Within PBEsol, a neutral Rh-site vacancy in tetragonal RhCu4 (space group I4/m) (Rh-rich case, periodic cell with 30 atoms) is found to have a formation enthalpy of 0.85 eV.
Within PBEsol, a neutral Sn-site vacancy in tetragonal Ti2TaSn (space group P4_2/mmc) (32-atom supercell, elemental reference states) is found to have a formation enthalpy of 4.39 eV.
A neutral Ir vacancy (8-fold site) in Y5Ir4In (space group P4/mmm) (40-atom cell, from the pure elements) was studied in r2SCAN+SOC (remark: doubtful: it includes the strain energy of another functional's geometry), where its formation enthalpy equals 1.29 eV.
A neutral V vacancy (site 1 of 2) in TaNb3V2C3 (space group P3m1) (36-atom cell, from the pure elements) was studied in GAM (remark: doubtful: it includes the strain energy of another functional's geometry), where its formation enthalpy equals 4.82 eV.
A neutral Pt-on-Al antisite (next to 5 Al, 4 Ni and 4 Pt) in Co2PtNi2Al5 (space group P4mm) (40-atom cell, from the pure elements) was studied in r²SCAN (remark: doubtful), where its formation enthalpy equals 0.82 eV.
Within HSE06, a neutral Zr-on-Cu antisite in ZrRhCuSi2 (space group I-4m2) (25-atom cell, from the pure elements) (remark: doubtful: it includes the strain energy of another functional's geometry) is found to have a formation enthalpy of 0.11 eV.
Within SevenNet-0 (machine-learned potential), a neutral Si antisite on the Ni site (site 2 of 5) in orthorhombic CoNi5Si6 (space group Pmm2) (48-atom supercell, elemental reference states) is found to have a formation enthalpy of 2.09 eV.
A neutral Zn-site vacancy in orthorhombic CoZnSnO4 (space group Imma) (28-atom supercell, elemental reference states) was studied in SCAN+rVV10 (remark: doubtful: it includes the strain energy of another functional's geometry), where its formation enthalpy equals 4.37 eV.